Q: What does DFT (PBEsol) give for Sc$_{2}$ZrRu$_{2}$Zn$_{2}$ (space group #139)?
A: The crystal density is 7.34 g/cm^3, the signed distance to the hull of all other phases (positive above) is 53 meV/atom and the DOS at E$_{F}$ is 0.45 per eV per atom.